DFT results

## H + Sr system (two neutral atoms in free space), zero of energy at infinitely separated atoms, lowest electronic state obtained
scalar-relativistic Hartree-Fock results
remark: not checked against measurements
V(r = 1.2 Å): 6.163 eV
V(r = 1.3 Å): 4.003 eV
V(r = 1.4 Å): 2.379 eV
V(r = 1.5 Å): 1.161 eV
V(r = 1.6 Å): 0.258 eV